Computed values

Compound, Space group, System, Method, Work function [eV]
tetragonal Mn2CoZn, "P4_2/mnm, #136", (100) slab, r²SCAN, 4.47
hexagonal Zr3Co3GaGe2, "P-62m, #189", (10-11) slab, r²SCAN, 3.57